Calculated properties

crystal, space group, method, result
PtCuAu2, P4/mmm, DFT (r2SCAN), average Bader charge of Pt -0.25 e; average Bader charge of Cu 0.47 e; average Bader charge of Au -0.11 e
MnCd3S4, "P-43m, #215", r²SCAN+rVV10, average Bader charge of Cd 0.93 e; average Bader charge of Mn 1.23 e; average Bader charge of S -1.00 e
MoAgKCl6, "P-31c, #163", r²SCAN+U+rVV10, average Bader charge of K 0.87 e; average Bader charge of Ag 0.67 e; average Bader charge of Mo 2.00 e; average Bader charge of Cl -0.59 e
Al2AgSc3, "P4/mmm, #123", DFT (r2SCAN), average Bader charge of Sc 1.37 e; average Bader charge of Ag -1.36 e; average Bader charge of Al -1.37 e
Cu2BaGeSe4, "I222, #23", r²SCAN+rVV10, average Bader charge of Ba 1.49 e; average Bader charge of Cu 0.33 e; average Bader charge of Ge 1.02 e; average Bader charge of Se -0.79 e
GaRh4ZrMg2, "P4/mmm, #123", DFT (r2SCAN), average Bader charge of Mg 1.59 e; average Bader charge of Zr 1.65 e; average Bader charge of Rh -1.31 e; average Bader charge of Ga 0.41 e
Al2PtPd, "P21, #4", DFT (r2SCAN), average Bader charge of Pd -1.59 e; average Bader charge of Pt -2.48 e; average Bader charge of Al 2.03 e
Sn2CuY2, "C2/m, #12", DFT (r2SCAN), average Bader charge of Y 1.56 e; average Bader charge of Cu -0.63 e; average Bader charge of Sn -1.24 e
Rh2RuLa8, "C2/m, #12", DFT (r2SCAN), average Bader charge of La 0.75 e; average Bader charge of Ru -2.01 e; average Bader charge of Rh -1.99 e
Pd5LaCaSb2, "P4/mmm, #123", DFT (r2SCAN), average Bader charge of Ca 1.36 e; average Bader charge of La 1.66 e; average Bader charge of Pd -0.59 e; average Bader charge of Sb -0.05 e
Ga2CrV3N2, "P3m1, #156", DFT (r2SCAN), average Bader charge of V 1.17 e; average Bader charge of Cr 1.07 e; average Bader charge of Ga -0.62 e; average Bader charge of N -1.67 e
ScHfCS, P-3m1, DFT (r2SCAN), average Bader charge of Sc 1.73 e; average Bader charge of Hf 1.92 e; average Bader charge of C -2.24 e; average Bader charge of S -1.40 e
PaGaRbBr6, "P-31c, #163", r²SCAN+rVV10, average Bader charge of Rb 0.86 e; average Bader charge of Ga 0.70 e; average Bader charge of Pa 2.32 e; average Bader charge of Br -0.65 e
Ba3Si2P4, "C2/c, #15", r²SCAN+rVV10, average Bader charge of Ba 1.37 e; average Bader charge of Si 1.42 e; average Bader charge of P -1.74 e
CuMn3Hf4, "Pmmm, #47", DFT (r2SCAN), average Bader charge of Hf 1.02 e; average Bader charge of Mn -0.95 e; average Bader charge of Cu -1.25 e
BaAg2ZrS4, I222, r²SCAN+rVV10, average Bader charge of Ag 0.36 e; average Bader charge of Ba 1.53 e; average Bader charge of Zr 2.09 e; average Bader charge of S -1.08 e
Mn2LiF6, "C2, #5", r²SCAN+U, average Bader charge of Li 0.93 e; average Bader charge of Mn 1.84 e; average Bader charge of F -0.77 e
InZnSr2, "P4/mmm, #123", DFT (r2SCAN), average Bader charge of Sr 1.26 e; average Bader charge of Zn -1.20 e; average Bader charge of In -1.32 e
Ba7Sc6Al2O19, P63/mmc, DFT (r2SCAN), average Bader charge of Ba 1.54 e; average Bader charge of Sc 2.06 e; average Bader charge of Al 2.55 e; average Bader charge of O -1.49 e
Ga5Rh3La2, "Ibam, #72", DFT (r2SCAN), average Bader charge of La 1.53 e; average Bader charge of Rh -0.99 e; average Bader charge of Ga -0.02 e
Zn2IrSr, "Cmcm, #63", DFT (r2SCAN), average Bader charge of Sr 1.36 e; average Bader charge of Ir -1.45 e; average Bader charge of Zn 0.04 e
In3AuPd5, "P63/mcm, #193", DFT (r2SCAN), average Bader charge of Pd -0.39 e; average Bader charge of Au -0.32 e; average Bader charge of In 0.76 e
ZnCu5Mg4, "P4/mmm, #123", DFT (r2SCAN), average Bader charge of Mg 1.56 e; average Bader charge of Cu -1.26 e; average Bader charge of Zn 0.06 e
MgRuGa2, P21/c, DFT (r2SCAN), average Bader charge of Mg 1.58 e; average Bader charge of Ru -1.49 e; average Bader charge of Ga -0.04 e
Ti4VN, Cmc21, DFT (r2SCAN), average Bader charge of Ti 0.78 e; average Bader charge of V -1.10 e; average Bader charge of N -2.01 e
Cd2Ba3As4, "C2/m, #12", r²SCAN+rVV10, average Bader charge of Ba 1.32 e; average Bader charge of Cd 0.34 e; average Bader charge of As -1.16 e
Sn4MnNb, "P6222, #180", DFT (r2SCAN), average Bader charge of Nb 0.62 e; average Bader charge of Mn 0.30 e; average Bader charge of Sn -0.23 e
RuCdCl6, "C2/m, #12", r²SCAN+rVV10, average Bader charge of Cd 1.22 e; average Bader charge of Ru 1.41 e; average Bader charge of Cl -0.44 e
VNbSr2O6, "I4/m, #87", r²SCAN+U, average Bader charge of Sr 1.63 e; average Bader charge of Nb 2.81 e; average Bader charge of V 1.99 e; average Bader charge of O -1.34 e
Rh2La7Ge2, "Imm2, #44", DFT (r2SCAN), average Bader charge of La 1.09 e; average Bader charge of Rh -1.91 e; average Bader charge of Ge -1.88 e
Mg6NiIn2, P-62m, DFT (r2SCAN), average Bader charge of Mg 1.42 e; average Bader charge of Ni -3.91 e; average Bader charge of In -2.31 e
SmGa, Cmcm, DFT (r2SCAN), average Bader charge of Sm 1.36 e; average Bader charge of Ga -1.36 e